Simulation summary

| crystal | space group | case | theory | remark | result |
|---|---|---|---|---|---|
| O2 Po1 Sc2 | I4/mmm | (001)-oriented surface | r²SCAN+rVV10 | - | WF 5.14 eV |
| H$_{2}$N–Si–Si–F dimer under +1.5% strain | - | - | GGA-PBE | - | strain and steric energy 0.14 eV per dimer |
| solid solution of 10 mol% ZnTe in CdTe, Li-doped at a level of 10^18.9 cm⁻³, grown under hydrogen (10^0 bar, 1000 °C, anion share 1) and thermally annealed at 600 °C | - | - | VASP (PBEsol with hybrid band edges) | - | log10 of the p-type carrier density in 1/cm³ 18.08; acceptor binding energy 0.0493 eV; log₁₀ of the solute saturation concentration in cm⁻³ 21.39; supersaturation (μ − μ$_{sat}$) -0.510 eV |
| HfPt2 | I4/mmm | (001) surface | r²SCAN | - | WF 4.79 eV |
| B1 Pd2 | Pnnm | (110)-oriented surface | r²SCAN+rVV10 | - | WF 4.42 eV |
| Os1 Si1 Th1 | Pnma | (101)-oriented surface | PET-MAD | - | E$_{ads}$(N$_{2}$, molecular) (MLIP energies and geometries) -1.15 eV |
| Cl2 Cu1 K2 Te1 | P4/nmm | - | rev-vdW-DF2 | - | formation enthalpy -1.34 eV/atom |
| Ba3 O1 Rh1 | Pnma | (100)-oriented surface | r²SCAN+rVV10 | - | WF 2.43 eV |
| sodium–sulfur defect pair in the GaN lattice | - | - | VASP (PBE+U) | - | level position in the gap, E$_{t}$ − E$_{VBM}$ 1.308 eV; log₁₀ of the hole capture coefficient C$_{p}$ -9.96 cm³/s; DLTS signal peak temperature T$_{p}$ 652 K; radiative electron-capture coefficient C$_{n}$ 0.149 10⁻¹³ cm³/s |
| Bi1 La4 | I4/m | - | r²SCAN+rVV10 | - | magnetic moment 0.00 μ_B/atom |
| calcium ferrate(IV) (CaFeO$_{3}$) | Imma | - | r²SCAN | - | volume 10.6 Å3/atom |
| B2 lithium auride | - | (110)-oriented surface | r²SCAN | - | WF 3.77 eV |
| Bi2 O6 Pb1 | P-31m | - | r²SCAN | - | volume 16.0 Å3/atom |
| Si: the Si(001) surface with 3 Ge added, structure e2f00c | - | - | Our DFT code (PBEsol) | - | energy relative to the initial configuration 1.66 eV |
| B1 Cu1 S1 Se1 | Pna2$_{1}$ | - | the study of doping limits (r²SCAN, against HSE06's band edges) | - | p-type Fermi level limit above E$_{v}$ -0.80 eV; n-type Fermi-level limit below E$_{C}$ 2.13 eV |
| Ir1 La1 Mg1 Sn2 | P4/nmm | - | r²SCAN | - | formation enthalpy -0.69 eV/atom |
| KCu2S2 | I4/mmm | - | GGA-PBE | - | calculated E$_{gap}$ 0.00 eV |
| Hf in siliceous ferrierite with 2 Ge atoms | - | - | r²SCAN-D4 | - | −ΔE$_{ads}$(H$_{2}$O) 92.8 kJ/mol; density ρ 2.12 g cm⁻³; maximum diameter of a sphere that can diffuse through 4.4 Å |
| B2 Mo5 Sb1 | I4/mcm | (001)-oriented surface, terminated at a different atomic plane | r²SCAN+rVV10 | - | surface energy γ 1.93 J/m2 |
| SmRh6Ge4 | P-6m2 | - | r²SCAN | 4f levels left out | calculated E$_{gap}$ 0.00 eV |
| P-phase sodium metaniobate | Pbcm | - | r²SCAN | - | magnetic moment 0.00 μ_B/atom |
| Sn1 Tc1 W2 | Fm-3m | - | r²SCAN+rVV10 | - | maximum local magnetic moment 0.96 μB; saturation magnetization 0.00 T; absolute spin polarisation at the Fermi level 0.0 %; E(lowest non-FM order) − E(FM) -1 meV per magnetic atom |
| Lu2 Pb1 Se4 | Pnma | - | r²SCAN+rVV10 | - | volume 26.3 Å3/atom |
| As4 Bi3 O16 Y1 | P-4 | - | r²SCAN | - | electronic dielectric permittivity ε$_{el}$ (r2SCAN meta-GGA) 4.64 |
| ZnTe:P ([P] = 10^18.82 cm⁻³, growth temperature 850 °C, anion share 0.55) | - | - | HSE (33% exact exchange) defect energies in mass action | - | log10 of the p-type carrier density in 1/cm³ 18.82; log10 of the compensating charge concentration in cm⁻³ 14.33 |
| monovacancy in HfO$_{2}$ (CN = 4 site, Δμ(O) = −2.1 eV) | - | - | VASP (HSE06 single points, Freysoldt) | Fermi level 2 eV below the conduction edge | ΔE$_{form}$ 4.45 eV |
| I2 K1 Rb1 | Fm-3m | - | a fit to the RPA's screening (on r²SCAN's bands) | - | inverse screening length 1.18 Å⁻¹ |
| K2NiF4-type calcium orthosilicate | - | (001)-oriented surface | r²SCAN | - | surface energy γ 0.90 J/m2 |
| O6 Rh1 Sc3 | R-3 | - | r²SCAN | - | volume 11.6 Å3/atom |
| Bi1 Cr2 Li1 O8 | C2 | (101)-oriented surface | r²SCAN+rVV10 | - | ionization potential (semilocal DFT) 8.04 eV; EA (semi-local DFT) 5.89 eV |
| YRuSi | Pnma | - | r²SCAN | - | volume 17.9 Å3/atom |
| C2 La2 O1 | P4/nmm | - | r²SCAN+rVV10 | - | formation enthalpy -1.42 eV/atom |